We ran r2SCAN, on the structure from r2SCANh, of the electrons alone, at long wavelengths on BeTiN2 in P3m1 and found that its index of refraction computed with r²SCAN is 3.049 and its r2SCAN birefringence is 0.663.

We ran r2SCAN+U on FeHfO3 in Cc and found that its formation energy per atom is -2.9 eV/atom.

We ran DFT (r2SCAN) on AgFe3Se5 in Pc and found that its magnetic moment per atom is 0.0 μB/atom.

When SrSiO3 in P21/c is calculated with DFT (r2SCAN), the formation energy per atom is -3.2 eV/atom. As measured, SrSiO3 (C2/c) has a formation enthalpy of -1633.9 kJ/mol (298 K).

We ran vdW-DF3-opt2 on CsNaO in R-3m and found that its magnetic moment per atom is 0.0 μB/atom.

We ran DFT (PBE) on rutile ZnF2 in P42/mnm and found that its formation energy per atom is -2.3 eV/atom. As measured, it has a formation enthalpy of -2.641 eV/atom (298 K, fluorine bomb calorimetry).

When ordered Cs2SbI1.5Cl4.5 in P4mm is calculated with HSE06 with spin-orbit coupling, the calculated electronic band gap is 0.6 eV.

When K2NiPtF6 in P4/m is calculated with r2SCAN+U, the magnetic moment per atom is 0.0 μB/atom.

We ran DFT (r2SCAN) on KCuCoS2 in Cccm and found that its formation energy per atom is -0.8 eV/atom.

We ran DFT (r2SCAN) on Rb2NbSbO6 in Fm-3m and found that its volumetric mass density is 6.12 g/cm^3, its decomposition energy ΔE_d (compound minus competing phases) is 66 meV/atom and its cohesive energy of the solid is 4.92 eV/atom.

When Ba2Cu2CoO2S2 in I4/mmm is calculated with DFT (r2SCAN), the volumetric mass density is 5.95 g/cm^3, the decomposition energy ΔE_d (compound minus competing phases) is 90 meV/atom and the cohesive energy of the solid is 4.67 eV/atom.

When RbBi2BrF6 in C2/m is calculated with hybrid DFT (HSE06), the calculated electronic band gap is 5.1 eV.